{"compound": "C6 F6", "space_group": "P2_1/c", "method": "HSE06+D3", "calculated minimum direct band gap [eV]": 4.781, "mh* (harmonic average over directions) [m0]": 4.411}
{"compound": "Ca2 O4 Sn1", "space_group": "Pbam", "method": "r2SCAN+D3(BJ)", "calculated minimum direct band gap [eV]": 3.492, "experimental value": "band gap = 5.05 eV"}